We ran PBEsol, with the gap widened to HSE06's on CaMgSn2O6 (R3) (carriers: electrons) and found that its electronic part of the relative permittivity after widening the bandgap to that of HSE06 is 3.5 and its total (electronic + ionic) dielectric constant with the gap shifted to that of HSE06 is 10.8.
We ran PBEsol, with the gap widened to HSE06's on CsMgH3 (R-3m) (carriers: holes) and found that its electronic part of the relative permittivity after widening the bandgap to that of HSE06 is 3.4 and its total (electronic + ionic) dielectric constant with the gap shifted to that of HSE06 is 8.4.
When HLuSe (P-6m2) (carriers: holes) is calculated with PBEsol, with the gap widened to HSE06's, the electronic part of the relative permittivity after widening the bandgap to that of HSE06 is 8.1 and the total (electronic + ionic) dielectric constant with the gap shifted to that of HSE06 is 16.0.
When Mg6N2PSb (P4/mmm) (carriers: electrons) is calculated with PBEsol, with the gap widened to HSE06's, the electronic part of the relative permittivity after widening the bandgap to that of HSE06 is 9.6 and the total (electronic + ionic) dielectric constant with the gap shifted to that of HSE06 is 33.6.
We ran PBEsol, with the gap widened to HSE06's on NaScS2 (sodium scandium sulfide) (R-3m) (carriers: holes) and found that its electronic part of the relative permittivity after widening the bandgap to that of HSE06 is 5.3 and its total (electronic + ionic) dielectric constant with the gap shifted to that of HSE06 is 16.7.
We ran PBEsol, with the gap widened to HSE06's on NaBeN (sodium beryllium nitride) (P4/nmm) (carriers: electrons) and found that its electronic part of the relative permittivity after widening the bandgap to that of HSE06 is 4.1 and its total (electronic + ionic) dielectric constant with the gap shifted to that of HSE06 is 10.2.
We ran PBEsol, with the gap widened to HSE06's on HLaSe (P-6m2) (carriers: holes) and found that its electronic part of the relative permittivity after widening the bandgap to that of HSE06 is 7.1 and its total (electronic + ionic) dielectric constant with the gap shifted to that of HSE06 is 13.2.
When Na2Te (sodium telluride) (Fm-3m) is calculated with PBEsol, with the gap widened to HSE06's, the electronic part of the relative permittivity after widening the bandgap to that of HSE06 is 3.9 and the total (electronic + ionic) dielectric constant with the gap shifted to that of HSE06 is 7.0.
When RbKZnPb (P21/m) (carriers: electrons) is calculated with PBEsol, with the gap widened to HSE06's, the electronic part of the relative permittivity after widening the bandgap to that of HSE06 is 11.2 and the total (electronic + ionic) dielectric constant with the gap shifted to that of HSE06 is 16.5.
When 2H-LiSe2Ta (carriers: electrons) is calculated with PBEsol, with the gap widened to HSE06's, the electronic part of the relative permittivity after widening the bandgap to that of HSE06 is 11.5 and the total (electronic + ionic) dielectric constant with the gap shifted to that of HSE06 is 14.8.
When the Ba-Au-Bi compound Ba2AuBi (Fm-3m) (carriers: holes) is calculated with PBEsol, with the gap widened to HSE06's, the electronic part of the relative permittivity after widening the bandgap to that of HSE06 is 19.8 and the total (electronic + ionic) dielectric constant with the gap shifted to that of HSE06 is 35.4.
We ran PBEsol, with the gap widened to HSE06's on I2Pb2Te (P-3m1) (carriers: electrons) and found that its electronic part of the relative permittivity after widening the bandgap to that of HSE06 is 9.2 and its total (electronic + ionic) dielectric constant with the gap shifted to that of HSE06 is 49.2.